| crystal | space group | functional | heat of formation [eV atom⁻¹] |
|---|---|---|---|
| Rb3Ta2AsS11 | #9 | rVV10 | -0.90 |
| Ni2In-type MnPtGa | - | r2SCAN+D4 | -0.66 |
| zinc-blende BeSe | F-43m | PBEsol | -0.80 |
| tetragonal zircon BiVO4 | I41/amd | PBE | -1.98 |